Calculated properties

According to DD-PBE0 on HSE06 geometries, a complex of a substitutional Zn impurity at the Ga site and a substitutional N impurity at the O site in beta-gallia (#12) (charge +2, spin 1, on the Ga site with 4 O at a mean 1.84 Å and the O site with 3 Ga at a mean 1.91 Å, about C1 symmetry, nucleus: Ga with 5 O at 1.89 to 2.05 Å, 3.05 Å from the atom with the most spin) (remark: the ground state is unsure) has a ⁶⁹Ga quadrupolar coupling constant CQ of 28.3 MHz and a local spin population from Voronoi analysis of 0.008 electrons. At the DD-PBE0 on HSE06 geometries level, S on N's site next to a vacancy of Ga in wurtzite GaN (P63mc) (charge +1, spin 3/2, about C3v symmetry, nucleus: Ga with 4 N at 1.94 to 1.95 Å, 3.49 Å from the atom with the most spin, mean of 3 alike) (remark: the ground state is unsure) shows a ⁶⁹Ga quadrupolar coupling constant CQ of 2.24 MHz and a local spin population from Voronoi analysis of -0.001 electrons.